Simulation summary

| Crystal | Symmetry | Case | Theory | Remark | Equilibrium activation energy for diffusion by the Os vacancy mechanism, relative to its most stable site (Os-rich limit) [eV] | Equilibrium E_a for Os-vacancy-assisted diffusion from the ground-state site, Al-rich [eV] |
|---|---|---|---|---|---|---|
| OsAl | Pm-3m | dissolved Hf, rich limits set by the pure elements or spontaneous vacancies, ignoring other compounds | optB86b-vdW on r2SCAN geometries | the same calculation in r2SCAN missed its lab check; this route is in doubt | 5.37 | 3.39 |